compound & space group & case & theory & result \\
\hline
HfV$_2$Rh$_9$ & P-3m1, trigonal & biaxial ε$_∥$ = -0.8%, (0001) plane & r²SCAN-L & calculated band gap 0.00 eV \\
Ba$_2$AuSb & P4/mmm, tetragonal & - & r2SCAN & resistivity ρ at 300 K 79.7 μΩ-cm \\
BaN$_{2}$Ti & P4/nmm, tetragonal & - & HISS & volume per atom 15.7 Å³/atom \\
Zr$_2$RhNiCu$_2$Al$_2$ & P-4m2, tetragonal & - & HSE06 & calculated band gap 0.00 eV \\
MgCdSTe & R3m, rhombohedral & +2% (0001) biaxial strain, out-of-plane dimension fixed & DD-r²SCANH & calculated direct band gap 2.091 eV \\
ZrTi2Cu & P4/mmm & - & PBEsol+SOC & calculated band gap 0.00 eV \\
SrCaAgP & F-43m, cubic & - & PBEsol & lowest zone-center optical phonon frequency (negative if imaginary) 90.85 1/cm \\
BaZrPb$_2$O$_6$ & P4mm, tetragonal & - & PBEsol & enthalpy of formation -2.12 eV/atom \\
AuGeSb & P213 & - & PBEsol & bulk modulus B 92 GPa \\
FeAsTe & P21/c & - & N12 & highest Γ-point phonon frequency of the simulation cell 345.3 1/cm \\
K$_2$MgZnSTe$_2$ & Cm, monoclinic & - & TM & effective mass of electrons 0.24 m0 \\
CaPt$_2$B$_2$C & I4/mmm, tetragonal & keeping the SrPt$_2$B$_2$C lattice & AM05 & calculated band gap 0.00 eV \\